Computed values

According to rev-vdW-DF2, a supported 2-atom Ti cluster on hydroxylated m-HfO<sub>2</sub>(-111) bearing 2.3 terminal and 2.3 bridging OH groups per square nanometre (lowest form found, including any reaction with the surface) (remark: the same calculation in r2SCAN+rVV10 missed its lab check; it reacts with the surface, and a lower structure may well be missing) has an E<sub>f</sub>/atom, referenced to the bulk metal of 1.82 eV and a per-atom atomization energy of the supported cluster, to free atoms and the bare surface of 3.56 eV.
According to PBEsol on rescaled r2SCAN geometries, a free-standing 1.19 nm thick (111) film of silver (Ag) [Fm-3m, #225] (5 atomic layers, with 6.9 F atoms/nm² adsorbed in an ordered layer on the top face, 300 K, current along [1-21]) (remark: not checked against measurements) has a ballistic conductance per unit width at E − E<sub>F</sub> = -0.2 eV of 11.4 G₀/nm, a ballistic conductance per unit width at E − E<sub>F</sub> = -0.1 eV of 10.8 G₀/nm, a ballistic conductance per unit width at E − E<sub>F</sub> = +0.1 eV of 10.5 G₀/nm and a ballistic conductance per unit width at E − E<sub>F</sub> = +0.2 eV of 11.2 G₀/nm.